trirutile MgBi2O6, (001) slab, 19.6 Å film by HISS+SOC => electron affinity χ 6.15 eV